Simulation summary

Ba2IrBiN (P4/mmm) | r²SCAN+rVV10 | DOS(EF): 0.32 per eV per atom
Ru1 Ta11 (Immm, orthorhombic) | DFT-r2SCAN | elastic constant C44: 78.4 GPa | elastic constant C55: 70.2 GPa | elastic constant C66: 73.9 GPa